AlGaPSb (R3m) by DFT (PBE) => elastic stiffness c33 126.4 GPa, elastic stiffness c44 31.57 GPa
Ge₄Se₃S (R3m) by rev-vdW-DF2 => elastic stiffness c33 41.13 GPa, elastic stiffness c44 33.84 GPa, maximum zone-centre phonon frequency ω_max of the modelled cell 205.4 1/cm, mixing enthalpy with respect to R3m GeS and R3m GeSe 5.230 meV per atom, VRH Poisson's ratio 0.239
Ba2TiRuO6 (P4/mmm) by DFT-LDA => elastic stiffness c33 384.1 GPa, elastic stiffness c44 116.9 GPa
GaAlInScO₆ (R3) by DFT (PBEsol) => elastic stiffness c33 245.4 GPa, elastic stiffness c44 79.75 GPa, maximum zone-centre phonon frequency ω_max of the modelled cell 656.4 1/cm, mixing enthalpy with respect to R3 ScInAl₂O₆ and R3 ScInGa₂O₆ 6.579 meV per atom, VRH Poisson's ratio 0.299, polycrystalline longitudinal elastic wave velocity vl 7.285 km s⁻¹